Calculated properties

Compound  Space group  System  Functional  Remark  γ_surf [J m⁻²]
Ti3Co2Ga3  P-62m  (10-10) surface, 22.8 Å film  PET-OMat-S (machine-learned potential)  -  2.06
Cs3GaF6 (11-20) surface  #148  d_slab = 13.4 Å  PET-MAD-S 1.6 (machine-learned potential)  -  0.28
Au2Cu8Si (100) surface  #12  d_slab = 6.3 Å  HSE06  doubtful: it includes the strain energy of another functional's geometry  1.33
ordered Mg0.2Zn0.8Zr (101) surface  #123  d_slab = 6.5 Å  PBEsol  -  1.78
ordered NaTaSe0.5S1.5 (11-20) surface  #156  d_slab = 8.5 Å  HSE06  doubtful: it includes the strain energy of another functional's geometry  1.12
HgZn2S2Se (11-20) surface  #160  d_slab = 3.9 Å  MACE-MPA-0 (machine-learned potential)  -  0.13
CoGe2 (cobalt digermanide)  #140  (101) slab, d_slab = 3.8 Å  PBEsol  -  1.23
Mg3YZn3 (0001) surface  #176  d_slab = 4.5 Å  N12-SX  doubtful: it includes the strain energy of another functional's geometry  1.11
KUF6  R-3  (11-20) surface, 7.7 Å film  PBEsol  -  0.05
TiPt5 (100) surface  #65  d_slab = 3.9 Å  MEAM (force field)  -  2.62
HfNb2Si2 (100) surface  #127  d_slab = 6.8 Å  vdW-DF-C09  doubtful: it includes the strain energy of another functional's geometry  3.09
ordered InP0.25As0.75 (010) surface  #8  d_slab = 10.7 Å  rMS-RPBEl  doubtful: it includes the strain energy of another functional's geometry  0.43
RbZnI3  C2/m  (001) surface, 5.8 Å film  PBEsol  -  0.04
PtNi2Si4  R-3m  (11-20) surface, 5.5 Å film  r2SCAN  -  1.67
Mn3B4 (100) surface  #71  d_slab = 7.3 Å  SevenNet-l3i5 (machine-learned potential)  -  2.16
CsHgBrI2 (110) surface  #11  d_slab = 10.2 Å  HISS  doubtful: it includes the strain energy of another functional's geometry  0.04